DFT results

LC-ωPBE-D3(BJ)/SMD//B3LYP-D4 with no outer waters gives the aqueous conversion of [Fe(CH2N5)2(H2O)4] (octahedral, quintet, ligand bound by 2 ring N) to [Fe(CH2N5)(CH3N5)(OH)(H2O)3] (octahedral, quintet, ligand bound by 2 ring N, protonated at ring N) (balanced by liquid water; ligand, in any protonation state: 5-aminotetrazolate) (remark: not checked against measurements) a standard Gibbs free energy change at 25 °C of 19.5 kJ/mol.